Calculated properties

Compound	Space group	Theory	Interband ε_2 at 3 eV	Interband ε_2 at 5 eV
Sc2CoNiAl	Imm2, No. 44	r²SCAN	15	6.8